At the RPBE on r2SCAN+rVV10 geometries level, a zero-bias junction of FE Hf0.5Zr0.5O2(001) (Pca2_1) with O-terminated RuO2(100) on both sides (8 cation planes thick, ordered alloy, rutile RuO2 strained to fit the film, abrupt single-domain model, polarization counted from cubic fluorite, with 1 O added for each outermost cation at its top interface, at the top electrode) (remark: the same calculation in r2SCAN+rVV10 missed its lab check; carriers spilled into the film in r2SCAN+rVV10, so barriers and fields reflect a pinned band edge, not the interface; sensitive to spin; includes any change in the interface's bonding) shows an electron barrier change ΔΦn upon polarization switching (away from the electrode minus toward it) of -1.16 eV. According to LDA on r2SCAN+rVV10 geometries, (0001)-oriented wurtzite Al0.67Sc0.33N between shorted (110)-oriented molybdenum electrodes (8 cation planes thick, ordered alloy with zigzag chains of the rarer cation, bcc Mo strained to fit the film, single domain, with In in place of all the outermost cations at its top interface, at the top electrode) (remark: the same calculation in r2SCAN+rVV10 missed its lab check; an interface reacted; includes any change in the interface's bonding) has an electron barrier change ΔΦn upon polarization switching (away from the electrode minus toward it) of 0.34 eV. At the LDA on r2SCAN+rVV10 geometries level, the short-circuited W(110)/Pca2_1-Hf0.5Zr0.5O2(001)/W(110) heterostructure (8 cation planes thick, ordered alloy, bcc W strained to fit the film, abrupt single-domain model, polarization counted from cubic fluorite, with Ru in place of the metal of the electrode's first plane at its top interface, at the bottom electrode) (remark: the same calculation in r2SCAN+rVV10 missed its lab check; an electrode reconstructed; includes any change in the interface's bonding) shows an electron barrier change ΔΦn upon polarization switching (away from the electrode minus toward it) of -0.39 eV. At the LDA on r2SCAN+rVV10 geometries level, (0001)-oriented wurtzite AlN between shorted (111)-oriented platinum electrodes (8 cation planes thick, fcc Pt strained to fit the film, abrupt single-domain model, with 1/3 N added for each outermost cation at its top interface, at the top electrode) (remark: the same calculation in r2SCAN+rVV10 missed its lab check; an electrode reconstructed; includes any change in the interface's bonding) shows an electron barrier change ΔΦn upon polarization switching (away from the electrode minus toward it) of -0.40 eV. According to PBEsol on r2SCAN+rVV10 geometries, the short-circuited Ru(0001)/Pca2_1-ZrO2(111)/Ru(0001) heterostructure (6 cation planes thick, hcp Ru strained to fit the film, abrupt single-domain model, polarization counted from cubic fluorite, with 1/2 O added and 1/2 H added for each outermost cation at its top interface, at the bottom electrode) (remark: the same calculation in r2SCAN+rVV10 missed its lab check; includes any change in the interface's bonding) has an electron barrier change ΔΦn upon polarization switching (away from the electrode minus toward it) of -0.18 eV. At the TASK on r2SCAN+rVV10 geometries level, a zero-bias junction of FE Hf0.5Zr0.5O2(001) (Pca2_1) with Ta-terminated TaN(111) on both sides (8 cation planes thick, ordered alloy, rock-salt TaN strained to fit the film, abrupt single-domain model, polarization counted from cubic fluorite, with 1/2 O removed and 1/2 F added for each outermost cation at its top interface, at the top electrode) (remark: the same calculation in r2SCAN+rVV10 missed its lab check; an electrode reconstructed; includes any change in the interface's bonding) shows an electron barrier change ΔΦn upon polarization switching (away from the electrode minus toward it) of -0.46 eV. According to PBEsol with a finer k-mesh on r2SCAN+rVV10 geometries, the CoSi2(001)/Pca2_1-Hf0.5Zr0.5O2(001)/CoSi2(001) junction in short circuit with Si termination of both electrodes (8 cation planes thick, ordered alloy, fluorite-type CoSi2 strained to fit the film, abrupt single-domain model, polarization counted from cubic fluorite, with 1/2 N added for each outermost cation at its top interface, at the top electrode) (remark: the same calculation in r2SCAN+rVV10 missed its lab check; the electrode is strained by up to 5.1%; includes any change in the interface's bonding) has an electron barrier change ΔΦn upon polarization switching (away from the electrode minus toward it) of 0.25 eV. According to TASK on r2SCAN+rVV10 geometries, a shorted capacitor of polar (Pca21) HfO2 (001) between N-ended WN(0001) electrodes (8 cation planes thick, NiAs-type WN strained to fit the film, abrupt single-domain model, polarization counted from cubic fluorite) (remark: the same calculation in r2SCAN+rVV10 missed its lab check; the electrode is strained by up to 6.7%; an electrode reconstructed; includes any change in the interface's bonding) has an electron barrier change ΔΦn upon polarization switching (away from the electrode minus toward it) of -3.42 eV. At the spin-polarized r2SCAN+rVV10 on geometries relaxed without spin level, a shorted capacitor of polar (Pca21) Hf0.5Zr0.5O2 (001) between Ti-ended TiN(111) electrodes (8 cation planes thick, ordered alloy, rock-salt TiN strained to fit the film, abrupt single-domain model, polarization counted from cubic fluorite, with Pt in place of the metal of the electrode's first plane at its top interface, at the top electrode) (remark: the same calculation in r2SCAN+rVV10 missed its lab check; an electrode reconstructed; includes any change in the interface's bonding) shows an electron barrier change ΔΦn upon polarization switching (away from the electrode minus toward it) of -0.25 eV. According to LDA on r2SCAN+rVV10 geometries, a metal-ferroelectric-metal stack of (001)-oriented P4mm PbZr0.5Ti0.5O3 and V(001) electrodes at zero bias (17 cation planes thick, ending in (Zr,Ti)O2, ordered alloy, bcc V strained to fit the film, abrupt single-domain model) (remark: the same calculation in r2SCAN+rVV10 missed its lab check; the electrode is strained by up to 5.3%; carriers spilled into the film in r2SCAN+rVV10, so barriers and fields reflect a pinned band edge, not the interface; electrons in the film probably pin an interface's barrier; includes any change in the interface's bonding) has an electron barrier change ΔΦn upon polarization switching (away from the electrode minus toward it) of 0.23 eV. At the PBEsol with a finer k-mesh on r2SCAN+rVV10 geometries level, a short-circuited WN(0001)/Al0.86Sc0.14N(0001)/WN(0001) capacitor with a wurtzite film and W-terminated electrodes (8 cation planes thick, ordered alloy with zigzag chains of the rarer cation, NiAs-type WN strained to fit the film, abrupt single-domain model) (remark: the same calculation in r2SCAN+rVV10 missed its lab check; includes any change in the interface's bonding) shows an electron barrier change ΔΦn upon polarization switching (away from the electrode minus toward it) of -0.70 eV. According to RPBE on r2SCAN+rVV10 geometries, a shorted capacitor of polar (Pca21) Hf0.5Zr0.5O2 (001) between Ta(001) electrodes (8 cation planes thick, ordered alloy, bcc Ta strained to fit the film, abrupt single-domain model, polarization counted from cubic fluorite) (remark: the same calculation in r2SCAN+rVV10 missed its lab check; includes any change in the interface's bonding) has an electron barrier change ΔΦn upon polarization switching (away from the electrode minus toward it) of 0.26 eV. At the LDA on r2SCAN+rVV10 geometries level, a zero-bias junction of FE ZrO2(001) (Pca2_1) with Ti-terminated TiN(111) on both sides (8 cation planes thick, rock-salt TiN strained to fit the film, abrupt single-domain model, polarization counted from cubic fluorite, with 1/2 O removed for each outermost cation at its top interface, at the top electrode) (remark: the same calculation in r2SCAN+rVV10 missed its lab check; a band edge is near the Fermi level in r2SCAN+rVV10, so carriers may spill into the film; electrons in the film probably pin an interface's barrier; includes any change in the interface's bonding) shows an electron barrier change ΔΦn upon polarization switching (away from the electrode minus toward it) of 0.43 eV. At the PBEsol on r2SCAN+rVV10 geometries level, (0001)-oriented wurtzite ZnO between shorted (111)-oriented silver electrodes (8 cation planes thick, fcc Ag strained to fit the film, abrupt single-domain model) (remark: the same calculation in r2SCAN+rVV10 missed its lab check; sensitive to the k-mesh; a band edge is near the Fermi level in r2SCAN+rVV10, so carriers may spill into the film; includes any change in the interface's bonding) shows an electron barrier change ΔΦn upon polarization switching (away from the electrode minus toward it) of 0.28 eV. At the PBEsol on r2SCAN+rVV10 geometries level, the short-circuited Mo(110)/Pca2_1-Hf0.5Zr0.5O2(001)/Mo(110) heterostructure (8 cation planes thick, ordered alloy, bcc Mo strained to fit the film, single domain, polarization counted from cubic fluorite, with Si in place of all the outermost cations at its top interface, at the top electrode) (remark: the same calculation in r2SCAN+rVV10 missed its lab check; an interface reacted; includes any change in the interface's bonding) shows an electron barrier change ΔΦn upon polarization switching (away from the electrode minus toward it) of 0.69 eV. At the PBEsol with a finer k-mesh on r2SCAN+rVV10 geometries level, the short-circuited Mo(110)/Pca2_1-HfO2(001)/Mo(110) heterostructure (8 cation planes thick, bcc Mo strained to fit the film, abrupt single-domain model, polarization counted from cubic fluorite, with 1/2 O removed for each outermost cation at its top interface, at the bottom electrode) (remark: the same calculation in r2SCAN+rVV10 missed its lab check; includes any change in the interface's bonding) shows an electron barrier change ΔΦn upon polarization switching (away from the electrode minus toward it) of -0.66 eV. At the RPBE on r2SCAN+rVV10 geometries level, a ZrN(001)/Pca2_1-Hf0.5Zr0.5O2(001)/ZrN(001) capacitor under short-circuit boundary conditions (8 cation planes thick, ordered alloy, rock-salt ZrN strained to fit the film, abrupt single-domain model, polarization counted from cubic fluorite) (remark: the same calculation in r2SCAN+rVV10 missed its lab check; includes any change in the interface's bonding) shows an electron barrier change ΔΦn upon polarization switching (away from the electrode minus toward it) of 0.03 eV. According to TASK on r2SCAN+rVV10 geometries, the short-circuited W(110)/Pca2_1-HfO2(001)/W(110) heterostructure (8 cation planes thick, bcc W strained to fit the film, abrupt single-domain model, polarization counted from cubic fluorite, with 1/2 H added for each outermost cation at its top interface, at the top electrode) (remark: the same calculation in r2SCAN+rVV10 missed its lab check; includes any change in the interface's bonding) has an electron barrier change ΔΦn upon polarization switching (away from the electrode minus toward it) of -0.17 eV. At the PBEsol with a finer k-mesh on r2SCAN+rVV10 geometries level, (0001)-oriented wurtzite AlN between shorted (001)-oriented chromium electrodes (8 cation planes thick, bcc Cr strained to fit the film, abrupt single-domain model) (remark: the same calculation in r2SCAN+rVV10 missed its lab check; sensitive to spin; includes any change in the interface's bonding) shows an electron barrier change ΔΦn upon polarization switching (away from the electrode minus toward it) of -0.01 eV. At the TASK on r2SCAN+rVV10 geometries level, the short-circuited Ru(0001)/Pca2_1-Hf0.5Zr0.5O2(111)/Ru(0001) heterostructure (6 cation planes thick, ordered alloy, hcp Ru strained to fit the film, abrupt single-domain model, polarization counted from cubic fluorite, with W in place of the metal of the electrode's first plane at its top interface, at the top electrode) (remark: the same calculation in r2SCAN+rVV10 missed its lab check; includes any change in the interface's bonding) shows an electron barrier change ΔΦn upon polarization switching (away from the electrode minus toward it) of 0.35 eV. According to PBEsol on r2SCAN+rVV10 geometries, a shorted capacitor of tetragonal (P4mm) PbZr0.5Ti0.5O3 (001) between Ru(0001) electrodes (11 cation planes thick, ending in (Zr,Ti)O2, ordered alloy, hcp Ru strained to fit the film, abrupt single-domain model) (remark: the same calculation in r2SCAN+rVV10 missed its lab check; includes any change in the interface's bonding) has an electron barrier change ΔΦn upon polarization switching (away from the electrode minus toward it) of 0.24 eV. At the r2SCAN+rVV10 level, ferroelectric orthorhombic (Pca2_1) HfO2(111) sandwiched between short-circuited Au(111) electrodes (6 cation planes thick, fcc Au strained to fit the film, abrupt single-domain model, polarization counted from cubic fluorite) (remark: this method missed its lab check; the electrode is strained by up to 7.7%; an electrode reconstructed; includes any change in the interface's bonding) shows an electron barrier change ΔΦn upon polarization switching (away from the electrode minus toward it) of 0.55 eV and an eff. screening length of 0.098 angstrom. According to TASK on r2SCAN+rVV10 geometries, a metal-ferroelectric-metal stack of (001)-oriented P4mm PbTiO3 and Au(001) electrodes at zero bias (17 cation planes thick, ending in PbO, fcc Au strained to fit the film, abrupt single-domain model) (remark: the same calculation in r2SCAN+rVV10 missed its lab check; the electrode is strained by up to 5.7%; includes any change in the interface's bonding) has an electron barrier change ΔΦn upon polarization switching (away from the electrode minus toward it) of 1.39 eV. At the r2SCAN+rVV10 level, a metal-ferroelectric-metal stack of (001)-oriented P4mm PbTiO3 and Cu(001) electrodes at zero bias (17 cation planes thick, ending in TiO2, fcc Cu strained to fit the film, abrupt single-domain model) (remark: this method missed its lab check; the electrode is strained by up to 8.7%; carriers spilled into the film in r2SCAN+rVV10, so barriers and fields reflect a pinned band edge, not the interface; includes any change in the interface's bonding) shows an electron barrier change ΔΦn upon polarization switching (away from the electrode minus toward it) of 1.04 eV and an eff. screening length of 0.070 angstrom. According to LDA on r2SCAN+rVV10 geometries, a metal-ferroelectric-metal stack of (001)-oriented P4mm BaTiO3 and Pt(001) electrodes at zero bias (25 cation planes thick, ending in BaO, fcc Pt strained to fit the film, abrupt single-domain model) (remark: the same calculation in r2SCAN+rVV10 missed its lab check; includes any change in the interface's bonding) has an electron barrier change ΔΦn upon polarization switching (away from the electrode minus toward it) of -0.39 eV. At the RPBE on r2SCAN+rVV10 geometries level, a metal-ferroelectric-metal stack of (001)-oriented P4mm KNbO3 and Fe(001) electrodes at zero bias (17 cation planes thick, ending in NbO2, bcc Fe strained to fit the film, abrupt single-domain model) (remark: the same calculation in r2SCAN+rVV10 missed its lab check; sensitive to the k-mesh; carriers spilled into the film in r2SCAN+rVV10, so barriers and fields reflect a pinned band edge, not the interface; includes any change in the interface's bonding) shows an electron barrier change ΔΦn upon polarization switching (away from the electrode minus toward it) of 0.67 eV. At the LDA on r2SCAN+rVV10 geometries level, (0001)-oriented wurtzite Al0.67Sc0.33N between short-circuited titanium-terminated TiN(111) electrodes (8 cation planes thick, ordered alloy with zigzag chains of the rarer cation, rock-salt TiN strained to fit the film, single domain, with Al in place of the metal of the electrode's first plane at its top interface, at the top electrode) (remark: the same calculation in r2SCAN+rVV10 missed its lab check; the electrode is strained by up to 5.6%; an interface reacted; includes any change in the interface's bonding) shows an electron barrier change ΔΦn upon polarization switching (away from the electrode minus toward it) of -0.94 eV. At the LDA on r2SCAN+rVV10 geometries level, a shorted capacitor of wurtzite Al0.67Sc0.33N (0001) on Pt(111) and under W-ended WN(0001) (8 cation planes thick, ordered alloy with zigzag chains of the rarer cation, fcc Pt and NiAs-type WN strained to fit the film, abrupt single-domain model, at the bottom electrode) (remark: the same calculation in r2SCAN+rVV10 missed its lab check; includes any change in the interface's bonding) shows an electron barrier change ΔΦn upon polarization switching (away from the electrode minus toward it) of -0.39 eV. At the TASK on r2SCAN+rVV10 geometries level, a shorted capacitor of wurtzite Al0.67Sc0.33N (0001) between Ru(0001) electrodes (10 cation planes thick, ordered alloy with zigzag chains of the rarer cation, hcp Ru strained to fit the film, abrupt single-domain model) (remark: the same calculation in r2SCAN+rVV10 missed its lab check; includes any change in the interface's bonding) shows an electron barrier change ΔΦn upon polarization switching (away from the electrode minus toward it) of -0.33 eV. At the PBEsol with a finer k-mesh on r2SCAN+rVV10 geometries level, a shorted capacitor of wurtzite GaN (0001) between SrO-ended SrVO3(001) electrodes (8 cation planes thick, cubic perovskite SrVO3 strained to fit the film, abrupt single-domain model) (remark: the same calculation in r2SCAN+rVV10 missed its lab check; an electrode reconstructed; sensitive to spin; carriers spilled into the film in r2SCAN+rVV10, so barriers and fields reflect a pinned band edge, not the interface; includes any change in the interface's bonding) shows an electron barrier change ΔΦn upon polarization switching (away from the electrode minus toward it) of 2.75 eV. According to r2SCAN+rVV10, a shorted capacitor of polar (Pca21) Hf0.5Zr0.5O2 (001) between Si-ended MoSi2(001) electrodes (8 cation planes thick, ordered alloy, tetragonal MoSi2 strained to fit the film, abrupt single-domain model, polarization counted from cubic fluorite) (remark: this method missed its lab check; includes any change in the interface's bonding) has an electron barrier change ΔΦn upon polarization switching (away from the electrode minus toward it) of -0.96 eV and an eff. screening length of -0.065 angstrom. At the TASK on r2SCAN+rVV10 geometries level, (0001)-oriented wurtzite Al0.67Sc0.33N between shorted (111)-oriented platinum electrodes (8 cation planes thick, ordered alloy with zigzag chains of the rarer cation, fcc Pt strained to fit the film, abrupt single-domain model, with Ti in place of the metal of the electrode's first plane at its top interface, at the bottom electrode) (remark: the same calculation in r2SCAN+rVV10 missed its lab check; an electrode reconstructed; includes any change in the interface's bonding) shows an electron barrier change ΔΦn upon polarization switching (away from the electrode minus toward it) of -0.58 eV.